compound & symmetry & functional & orbital moment of the most magnetic atom in r2SCAN [μB] \\
\hline
L10 FeNi & P4/mmm & r²SCAN with spin-orbit coupling in second variation & 0.041 \\
IrCo$_2$Sb & I-4m2 & r²SCAN with spin-orbit coupling in second variation & 0.052 \\
AlMnTa & Imma & r²SCAN with spin-orbit coupling in second variation & -0.014 \\
CoFe & R-3m & r²SCAN with spin-orbit coupling in second variation & 0.051 \\